Simulation summary

PBEsol+DMFT predicts that a thin (111)-oriented layer of In2Ti6N (approximately 10 Å thick, indexed in the unit cell of the ordered structure) has a largest lasting moment of a d shell in the paramagnet of 0.372 μB, a largest instantaneous moment of a d shell of 1.655 μB and a mass enhancement of the quasiparticles of 1.349. DFT (r2SCAN) gives As substituting for Si (As_Si) in Ag3Y3Si2Ge [P31m, #157] (on 1 of 6 sublattice sites) a lattice constant a of 7.068 Å, a lattice constant c of 4.219 Å, a mean distance from the doped site to its 9 nearest neighbours of 2.934 Å and a change in volume per atom of 0.145 %. DFT (LDA) gives the (001) surface plane of CoBa2N2 [I4/mmm, #139] (thickness t = 6.3 Å) a net moment of 0.20 μB/atom. hybrid DFT (HSE06) predicts that MoYN3 [P21/m, #11] has a shortest distance between two atoms of 1.754 Å. DFT (PBEsol) gives a neutral Sr vacancy (V_Sr) (site 2 of 2) in GaRuSr4O8 [Cmmm, #65] (28 atoms per supercell, pure elements as reference) (remark: not the ground state) a defect formation energy of 6.91 eV. DFT (PBEsol) gives a neutral Nb-on-Si antisite (Nb_Si) in Nb4C2SiSn [P-6m2, #187] (32 atoms per supercell) a density of states within about 0.4 eV of the Fermi level of 0.510 states/eV per atom. DFT (PBEsol) predicts that the (110) surface plane of Co2ZrHf3 [Pmc21, #26] (thickness t = 11.4 Å) has a mean distance to the nearest neighbour of 2.495 Å, a distance between the film's outermost nuclei of 10.19 Å and a shortest distance between two atoms of 2.423 Å. DFT (LDA) predicts that a neutral B interstitial in Co6NiSi7 [C2/m] (28-atom cell) (remark: doubtful: the cells may differ in a second way, such as a distortion that only some of them made, so their differences needn't come from the stated change) has a density of states within about 0.4 eV of the Fermi level of 0.361 states/eV per atom, a net spin moment of the cell of 0.000 μB and a largest spin moment on one atom of 0.000 μB. DFT (PBEsol) gives the (110) surface of Ca4AuSnN2 [Amm2] (7.1 Å film) a surface energy of 1.03 J/m2. BEEF-vdW predicts that a neutral W vacancy in Ta2NbWS8 [P3m1] (48-atom cell, from the pure elements) (remark: doubtful: it includes the strain energy of another functional's geometry) has a defect formation energy of 5.68 eV. DFT (PBEsol) gives Mo8Nb [I4/mmm, #139] a density of states within about 0.4 eV of the Fermi level of 0.618 states/eV per atom. DFT (r2SCAN) predicts that a (010) film of GaAlN2 (about 8 Å thick) has an electron affinity of 2.65 eV. hybrid DFT (HSE06) gives the (11-20) surface plane of Cu3Ni2Ru2 [R3m, #160] (thickness t = 6.4 Å) a calculated band gap of 0.00 eV. DFT (r2SCAN) gives Be2Si2As3P [Pm, #6] a volume of 18.5 Å³/atom. SOGGA predicts that Fe substituting for Sn in CsRbSnI6 [F-43m] (1 in 4) (remark: doubtful: the moment doesn't fit the electron count, so bands are partly filled on this k-mesh) has a net spin moment of the cell of 2.25 μB and a largest spin moment on one atom of 2.227 μB. DFT (PBEsol) predicts that a thin (010)-oriented layer of InTi5 (approx. thickness 12 Å, Sc instead of the outermost Ti) has a mean distance to the nearest neighbour of 2.857 Å, a height between the outermost atoms of 10.73 Å and a distance from a replaced site to the nearest atom of the rest of the film of 2.996 Å.